{"formula": "Ti3Se", "sg": "Cmcm", "case": "(010) surface, 4.7 Å film", "xc": "r²SCAN+D3(BJ)-ATM", "DOS within ~0.2 eV of E_F [states/eV per atom]": 0.936}